Simulation summary

Compound  Symmetry  Theory  Result  measured
MgZrCu2  P63/mmc  r2SCAN meta-GGA  CIELAB lightness 75; a* -1; CIELAB yellow-blue coordinate b* 1; CIE 1976 a,b chroma 1  -
tetragonal AgHg2GaS4 (silver mercury gallium sulfide)  I-42m, tetragonal  r2SCAN meta-GGA  energy offset between the first and second valence bands 0.08 eV  -
FePd3  Imm2  r2SCAN meta-GGA  iron site moment 3.48 Bohr magnetons  FePd3 (Cu3Au type, Pm-3m): ordered moment 2.73 μB (for Fe, 300 K, neutron diffraction and magnetization)
hexagonal Sc-Ni-Cu compound ScNi3Cu2  P6/mmm, hexagonal  r2SCAN meta-GGA  electric field gradient Vzz at Sc 2.82 ×10²¹ V/m²; scandium electric field gradient (EFG) asymmetry parameter 0.00; Sc NQCC (absolute value) 15.0 MHz; Sc NQR frequency ν_NQR (highest line) 3.22 MHz; electric field gradient Vzz at Ni 3.69 ×10²¹ V/m²; nickel electric field gradient (EFG) asymmetry parameter 0.33  -
rhombohedral Zr-Ru-Zn compound Zr3Ru4Zn  R-3m, rhombohedral  r2SCAN meta-GGA  average Bader volume of Zr 12.6 Å3; average Bader volume of Ru 19.9 Å3; average Bader volume of Zn 12.8 Å3  -
(H3O)SbF6  I213  r2SCAN+rVV10  elastic constant C11 38.1 GPa; elastic constant C12 20.0 GPa; elastic constant C44 15.5 GPa  -
triclinic NaCeSn2Cl8 (sodium cerium tin chloride)  P-1, triclinic  r2SCAN+U  theoretical bandgap energy 2.1 eV  -
tetragonal BaLi2GeS4  I-42m, tetragonal  r2SCAN meta-GGA  E_hull 0.0 meV atom⁻¹; cohesion energy 4.07 eV atom⁻¹; crystal density 3.23 g/cc  density 3.303 g/cm³ (tetragonal, calculated from X-ray cell)